Calculated properties

Hf₂ZrSe₆ in C2/m, neutral V_Hf, cell size N_atoms = 27 by r2SCAN+D3(BJ) (remark: doubtful: the cell, or its vacuum, may be too small for this result) → mean radial shift ⟨Δr⟩ of the defect's first neighbours (negative if inward) -0.003 Å, largest displacement of a host atom 0.709 Å